Simulation summary

According to r²SCAN+rVV10 on rescaled rev-vdW-DF2 geometries, Al-terminated Al3Ta(110) with one Al atom in the surface plane replaced by Si (remark: the same calculation in rev-vdW-DF2 missed its lab check on pure metals) has an energy to replace one aluminum atom with silicon using the elemental solids as reservoirs of 0.02 eV and a seg. energy (ref. like site at depth 5.3 Å, negative favors this site) of -0.28 eV. According to rev-vdW-DF2//r²SCAN+rVV10, the reaction WCl5 → WCl4* + Cl* at a full inhibitor layer of aniline (bound by aniline → C6H6N* + ½ H2; 2.0 per nm²) on bare W(110) (1.48 nm² cell) (remark: not checked against measurements; the inhibitors move aside, over an unknown barrier) has a ΔE_rxn (separated reactants → adsorbed products) of -4.37 eV. According to r²SCAN+rVV10, one CO2 molecule in hydrogenated amorphous silicon carbonitride (a-SiCN:H, 21 at.% H, Si46N32C26H28 cell) (at one cell's lowest site, centred 1.59 Å from the nearest atom of the undisturbed glass, closest contact O to H 1.94 Å, at rest) (remark: the glass is a bond-switching model; for the intact gas, which may also react with the glass) has a net charge of the molecule from Bader analysis of -0.08 e, a largest bond distance within the molecule of 1.171 Å, a largest shift in position of a host atom of 1.04 Å and an E_strain (glass) of 0.45 eV. According to rev-vdW-DF2 with spin-orbit coupling, a HfS2/CuInP2S6 heterostructure (monolayer on polar monolayer) (√3×√3 on 1×1 cells, rotated by 30°, the polar layer strained to fit, the polar layer's dipole away from HfS2, which lies on its side without the Cu) (remark: not checked against measurements) has a valence band maximum relative to the vacuum above (at Γ in the supercell's folded zone) of -6.455 eV, a fraction of the VBM state localized on layer 1 from the bottom of 1 %, a fraction of the VBM state localized on layer 2 from the bottom of 99 %, a conduction band minimum relative to the vacuum above (at M in the supercell's folded zone) of -5.357 eV, a layer-resolved CBM weight (layer 1, numbered bottom to top) of 2 % and a layer-resolved CBM weight (layer 2, numbered bottom to top) of 98 %.